Q: What does transition-state theory on r2SCAN+rVV10 give for the reaction W-O + H2 → W-H + H-O of one molecule with one W-O bond in WO3 (amorphous) (typical site: r(W–O) = 1.69 Å, attacked W bonded to 5 O, leaving O bonded to 1 W) (remark: not checked against measurements; a learned potential made the glass; its cells are open ones, with large voids; the search is unsure in glasses with a metal; reducing the cations instead may be far more favourable; the attacked bond doesn't fully break; no tunnelling or back reaction)?
A: The log10 rate coefficient (s⁻¹, molecule already at the bond, 400 °C) is -2.8, the log₁₀ of the pseudo-first-order rate constant per bond in s⁻¹, in equilibrium with gas at 1 bar and 400 °C is -6.8, the log10 rate coefficient (s⁻¹, molecule already at the bond, 900 °C) is 2.8 and the log₁₀ of the pseudo-first-order rate constant per bond in s⁻¹, in equilibrium with gas at 1 bar and 900 °C is -1.1.

Q: What does transition-state theory on r2SCAN+rVV10 give for the reaction Si-O + CH3OH → Si-OCH3 + H-O of one molecule with one Si-O bond in amorphous HfSiO4 (at one 1.6 Å bond picked for a low transition state, with the attacked Si bonded to 4 O, and the leaving O to 1 Si and 1 Hf at an angle of 151° to the bond) (remark: not checked against measurements; a learned potential made the glass; other bonds change too; the search is unsure in glasses with a metal; includes the molecule's move from another atom, where it may react more easily; the attacked bond doesn't fully break; no tunnelling or back reaction)?
A: The log10 rate coefficient (s⁻¹, molecule already at the bond, 400 °C) is 3.2 and the log10 rate coefficient (s⁻¹, molecule already at the bond, 900 °C) is 7.4.

Q: What does BEEF-vdW + harmonic transition-state theory on rescaled rev-vdW-DF2 geometries and vibrations give for H migration (inward) at Al3Ti(110) (Al termination) (H adlayer of 10.0 atoms nm⁻² (7 per cell), least tightly bound atom moving from its most stable site on the surface into the most stable site in the top 2.15 Å, others staying on the surface, no tunneling) (remark: not checked against measurements)?
A: The log₁₀[k(200 °C)/s⁻¹] is 7.6, the log₁₀[k(300 °C)/s⁻¹] is 8.6 and the log₁₀[k(400 °C)/s⁻¹] is 9.3.

Task: estimate the BEEF-vdW + harmonic transition-state theory on rescaled rev-vdW-DF2 geometries and vibrations result for inward diffusion of F at the Ru/Si-terminated CsCl-type RuSi(110) surface (1.4 F atoms/nm², from the lowest-energy site within 2.15 Å below the surface to the lowest-energy site at a depth of 2.15–4.3 Å) (remark: not checked against measurements; the shallow and deep sites lie at nearly one depth; a host atom moved far off its site; metastable, as a structure with a displaced host atom lies lower; rough, as the saddle is mainly a motion of other atoms).
Answer: log₁₀[k(200 °C)/s⁻¹] 12.7, log₁₀[k(300 °C)/s⁻¹] 12.7 and log₁₀[k(400 °C)/s⁻¹] 12.7

Q: What does rev-vdW-DF2 + harmonic transition-state theory give for P migration (inward) at TaSi2(10-12) (Si termination) (phosphorus coverage 1.0 nm⁻², from the most favorable site on the surface to the most favorable one at most 2.15 Å beneath it) (remark: not checked against measurements; rough, as the saddle is mainly a motion of other atoms)?
A: The log₁₀[k(200 °C)/s⁻¹] is -33.0, the log₁₀[k(300 °C)/s⁻¹] is -25.0 and the log₁₀[k(400 °C)/s⁻¹] is -19.4.

Task: estimate the BEEF-vdW + harmonic transition-state theory on rescaled rev-vdW-DF2 geometries and vibrations result for F migration (inward) at RuAl(100) (Al termination) (initial state: most stable surface site, final state: most stable subsurface site down to 2.15 Å, moving atom: the most weakly adsorbed of 7 F per cell (9.8 nm⁻²), others remain adsorbed) (remark: not checked against measurements; rough, as the saddle is mainly a motion of other atoms; the saddle leads to a state with another adatom moved).
Answer: log₁₀[k(200 °C)/s⁻¹] -14.0, log₁₀[k(300 °C)/s⁻¹] -9.4 and log₁₀[k(400 °C)/s⁻¹] -6.1

Task: estimate the RPBE + harmonic transition-state theory on rescaled rev-vdW-DF2 geometries and vibrations result for outward diffusion of N at the Si-terminated C49-TiSi2(021) surface (axes a < c < b, 1.2 N atoms/nm², from its most stable site up to 2.37 Å deep to that on the surface) (remark: not checked against measurements; the real surface would probably be partly covered by its own adatoms).
Answer: log₁₀[k(200 °C)/s⁻¹] 4.2, log₁₀[k(300 °C)/s⁻¹] 5.7 and log₁₀[k(400 °C)/s⁻¹] 6.8

Q: What does transition-state theory on r2SCAN+rVV10 give for the reaction Si-O + H2S → Si-SH + H-O of one molecule with one Si-O bond in carbon-doped oxide (SiCOH) with one CH3 for every three Si (amorphous Si30C10O55H30 model) (one representative site, d(Si–O) = 1.62 Å, ∠Si–O–Si = 137°, attacked Si bound to 4 O, leaving O to 2 Si) (remark: not checked against measurements; the glass is a bond-switching model; may be several orders of magnitude too high; rough, as the saddle's unstable mode wasn't resolved; the attacked bond doesn't fully break; no tunnelling or back reaction)?
A: The log10 rate coefficient (s⁻¹, molecule already at the bond, 25 °C) is -20.3 and the log₁₀ of the pseudo-first-order rate constant per bond in s⁻¹, in equilibrium with gas at 1 bar and 25 °C is -27.6.

Task: estimate the r2SCAN+rVV10 + harmonic transition-state theory on rescaled rev-vdW-DF2 geometries and vibrations result for F diffusion into the Si-terminated (112) surface of tetragonal WSi2 (weakest-bound F_ads of 4 per cell (4.8 atoms nm⁻²), starting in the first 2.15 Å below the surface and ending 2.15–4.3 Å below it, both at minimum-energy sites, coadsorbates staying on the surface) (remark: not checked against measurements; a host atom moved far off its site).
Answer: log₁₀[k(200 °C)/s⁻¹] -20.3, log₁₀[k(300 °C)/s⁻¹] -14.5 and log₁₀[k(400 °C)/s⁻¹] -10.4

Q: What does transition-state theory on r2SCAN+rVV10 give for the reaction B-O + HBr → B-Br + H-O of one molecule with one B-O bond in borophosphosilicate glass with three B and two P to 14 Si (modelled as Si28B6P4O75) (at one 1.35 Å bond picked as typical, with the attacked B bonded to 3 O, and the leaving O to 1 B and 1 Si at an angle of 142° to the bond) (remark: not checked against measurements; the glass is a bond-switching model; may be several orders of magnitude too high; the highest of 2 saddles; no tunnelling or back reaction)?
A: The log10 rate coefficient (s⁻¹, molecule already at the bond, 25 °C) is -14.9 and the log₁₀ of the pseudo-first-order rate constant per bond in s⁻¹, in equilibrium with gas at 1 bar and 25 °C is -21.8.

Q: What does RPBE + harmonic transition-state theory on rescaled rev-vdW-DF2 geometries and vibrations give for inward diffusion of F at the Rh(110) surface (1.6 F atoms/nm², from its most stable site up to 2.15 Å deep to that 2.15 to 4.3 Å deep) (remark: not checked against measurements; a host atom moved far off its site)?
A: The log₁₀[k(200 °C)/s⁻¹] is -0.9, the log₁₀[k(300 °C)/s⁻¹] is 1.4 and the log₁₀[k(400 °C)/s⁻¹] is 3.0.

Task: estimate the RPBE + harmonic transition-state theory on rescaled rev-vdW-DF2 geometries and vibrations result for P penetration into CoSi2(110) (Co/Si termination) (phosphorus coverage 1.2 nm⁻², from the most favorable site on the surface to the most favorable one at most 2.15 Å beneath it) (remark: not checked against measurements; the saddle leads to a state with a displaced host atom).
Answer: log₁₀[k(200 °C)/s⁻¹] -23.7, log₁₀[k(300 °C)/s⁻¹] -17.3 and log₁₀[k(400 °C)/s⁻¹] -12.9

Q: What does r2SCAN+rVV10 + harmonic transition-state theory on rescaled rev-vdW-DF2 geometries and vibrations give for P migration (inward) at NbSi2(10-12) (Si termination) (phosphorus coverage 1.0 nm⁻², from the most favorable site on the surface to the most favorable one at most 2.15 Å beneath it) (remark: not checked against measurements; the saddle leads to a state with a displaced host atom)?
A: The log₁₀[k(200 °C)/s⁻¹] is -27.9, the log₁₀[k(300 °C)/s⁻¹] is -20.8 and the log₁₀[k(400 °C)/s⁻¹] is -15.9.

Q: What does RPBE + harmonic transition-state theory on rescaled rev-vdW-DF2 geometries and vibrations give for outward hopping of H at the Al termination of NiAl(100) (0–2.15 Å → surface step for the most weakly bound of 10.6 H nm⁻² (7/cell), between the most stable sites of each, other adatoms on the surface, no tunneling) (remark: not checked against measurements)?
A: The log₁₀[k(200 °C)/s⁻¹] is 12.4, the log₁₀[k(300 °C)/s⁻¹] is 12.5 and the log₁₀[k(400 °C)/s⁻¹] is 12.7.

Q: What does r2SCAN+rVV10 + harmonic transition-state theory on rescaled rev-vdW-DF2 geometries and vibrations give for inward diffusion of F at the Si/Ti-terminated TiSi(210) surface (axes b < c < a, the most weakly bound atom of an adsorbed layer of 10.3 F atoms/nm² (10 per cell), with the others left on the surface, from its most stable site on the surface to that up to 2.15 Å deep) (remark: not checked against measurements; metastable, as a structure with a displaced host atom lies lower)?
A: The log₁₀[k(200 °C)/s⁻¹] is -14.3, the log₁₀[k(300 °C)/s⁻¹] is -9.6 and the log₁₀[k(400 °C)/s⁻¹] is -6.3.

Task: estimate the RPBE + harmonic transition-state theory on rescaled rev-vdW-DF2 geometries and vibrations result for O diffusion toward the bulk at the Ru(0001) surface (initial state: most stable surface site, final state: most stable subsurface site down to 2.15 Å, moving atom: the most weakly adsorbed of 9 O per cell (15.7 nm⁻²), others remain adsorbed) (remark: not checked against measurements).
Answer: log₁₀[k(200 °C)/s⁻¹] -37.4, log₁₀[k(300 °C)/s⁻¹] -28.6 and log₁₀[k(400 °C)/s⁻¹] -22.5